{"formula": "film of Si(110) (Fd3̄m) on FeP₂(101) (Pnnm), lattice match 2", "xc": "r2SCAN+rVV10", "work of separation (WoS) [J m-2]": 2.52, "shortest interfacial contact distance [Å]": 2.24, "interfacial dipole shift [eV]": 0.0607}
{"formula": "CaTiO₃(100) (Pnma)/CuInS₂(110) (I4̄2d) interface, lattice match 2", "xc": "r2SCAN+rVV10 with HSE06 band edges", "valence-band edge of CaTiO₃ above that of CuInS₂ [eV]": -2.98, "conduction-band edge of CaTiO₃ above that of CuInS₂ [eV]": -0.241}
{"formula": "ThAl", "sg": "Cmcm", "xc": "DFT (r2SCAN)", "ΔHf [eV atom⁻¹]": -0.36}
{"formula": "AuCu3-type In₃Y", "xc": "DFT (r2SCAN)", "G-modulus [GPa]": 28, "E [GPa]": 72}
{"formula": "film of Al₂O₃(0001) (R3̄c) on BaSiF₆(112̄0) (R3̄m)", "xc": "r2SCAN+rVV10", "work of separation (WoS) [J m-2]": 0.904, "shortest interfacial contact distance [Å]": 1.78, "interfacial dipole shift [eV]": -1.36}
{"formula": "I4/mmm In(110) on Fm-3m CaO(100)", "xc": "r2SCAN+rVV10", "shortest interfacial contact distance [Å]": 2.64, "interfacial dipole shift [eV]": 2.18}
{"formula": "film of SnS₂(0001) (P3̄m1) on AuI(001) (P4₂/ncm)", "xc": "r2SCAN+rVV10", "work of separation (WoS) [J m-2]": 0.214, "shortest interfacial contact distance [Å]": 3.69, "interfacial dipole shift [eV]": 0.281}
{"formula": "Pna21 ZnCl2(010) on F-43m ZnS(110)", "xc": "r2SCAN+rVV10", "work of separation (WoS) [J m-2]": 0.604, "shortest interfacial contact distance [Å]": 2.26, "interfacial dipole shift [eV]": 0.472}